Simulation summary

Compound	Symmetry	System	Theory	Remark	E$_{f}$ [eV]
Sn$_{3}$CuRh$_{4}$La$_{2}$	P$\bar{4}$m2	neutral Sn antisite on the Rh site (site 3 of 3), 30-atom cell, μ$_{i}$ = μ$_{i}$(pure element)	optB88-vdW	doubtful: it includes the strain energy of another functional's geometry	1.32
Au$_{3}$BaSi	I4mm	neutral C interstitial, 25-atom cell, μ$_{i}$ = μ$_{i}$(pure element)	r2SCAN+SOC	doubtful: it includes the strain energy of another functional's geometry	4.30